Simulation summary

formula  symmetry  case  theory  remark  electrical resistivity at T = 295 K for a square cross-section interconnect line with 5 nm width [micro-ohm cm]  electrical resistivity at T = 295 K for a square cross-section interconnect line with 10 nm width [micro-ohm cm]  electrical resistivity at T = 295 K for a square cross-section interconnect line with 20 nm width [micro-ohm cm]  electrical resistivity at T = 295 K for a square cross-section interconnect line with 50 nm width [micro-ohm cm]
NiSc  Pm3̄m, #221  Fuchs–Sondheimer p = 0, no grain-boundary scattering, averaged over orientations  PBEsol + a Boltzmann size-effect model  not checked against measurements; its bulk resistivity comes from a calculation that missed its lab check  22.7  15.2  11.5  9.39